Calculations on an O vacancy with added F near the interface of SiO2 on Si(001) (model 2) (0.8 Å into the Si from interface 1) with TASK (remark: one site in one model; a metastable level in HSE06; the passivant doesn't stay bonded at the defect; the same calculation in HSE06 missed its lab check) yield a transition level above valence band of Si (+1/0) of 0.46 eV and a transition level above valence band of Si (0/-1) of 0.34 eV.